{"formula": "ZrTaN2", "sg": "P-6m2", "case": "-0.75% uniaxial strain along [11-20]", "xc": "PBE", "DOS near EF (about ±0.2 eV) [states/eV per atom]": 0.365, "Fermi-surface average of vF [10⁵ m/s]": 4.436, "E_strained − E_unstrained [meV/atom]": 0.882, "uniaxial tensile stress (negative in compression) [GPa]": -3.462}
{"formula": "zirconium nitride", "sg": "Fm-3m", "case": "at the lattice parameters of NbN", "xc": "LDA", "DOS near EF (about ±0.2 eV) [states/eV per atom]": 0.278}
{"formula": "dihafnium nitride", "sg": "P42/mnm", "case": "at a pressure of 8 GPa", "xc": "optB88-vdW", "DOS near EF (about ±0.2 eV) [states/eV per atom]": 0.427}
{"formula": "Cd2SbBr", "sg": "R-3m", "xc": "PBEsol", "DOS near EF (about ±0.2 eV) [states/eV per atom]": 0.269, "Fermi-surface average of vF [10⁵ m/s]": 7.011}
{"formula": "rutile tungsten dioxide", "case": "(001) plane strained biaxially by +1.2%", "xc": "PBEsol", "remark": "doubtful", "DOS near EF (about ±0.2 eV) [states/eV per atom]": 0.238}
{"formula": "NiAgAl2", "sg": "R3m", "xc": "r²SCAN", "remark": "doubtful", "DOS near EF (about ±0.2 eV) [states/eV per atom]": 0.414}
{"formula": "rutile ruthenium dioxide", "xc": "WC", "DOS near EF (about ±0.2 eV) [states/eV per atom]": 0.555}
{"formula": "Ta2Nb3As5", "sg": "R-3m", "xc": "r²SCAN", "DOS near EF (about ±0.2 eV) [states/eV per atom]": 0.748}
{"formula": "CdSnSb2", "sg": "P3m1", "case": "uniaxial ε_[0001] = +3%, ε⊥ = 0", "xc": "vdW-DF-C09", "DOS near EF (about ±0.2 eV) [states/eV per atom]": 0.284, "E_strained − E_unstrained [meV/atom]": 6.263, "uniaxial tensile stress (negative in compression) [GPa]": 1.827}
{"formula": "Hf4ZrN5", "sg": "R-3m", "case": "uniaxially strained by +1% along [11-20]", "xc": "PBEsol", "DOS near EF (about ±0.2 eV) [states/eV per atom]": 0.329, "E_strained − E_unstrained [meV/atom]": 1.124, "uniaxial tensile stress (negative in compression) [GPa]": 3.354}
{"formula": "EuIn2Al2", "sg": "Imm2", "xc": "PBEsol", "remark": "doubtful", "DOS near EF (about ±0.2 eV) [states/eV per atom]": 0.393, "degree of spin polarisation around EF [%]": 29.15}
{"formula": "PdZnAl4", "sg": "I422", "case": "(100) plane strained biaxially by +2.4%", "xc": "LDA", "DOS near EF (about ±0.2 eV) [states/eV per atom]": 0.360}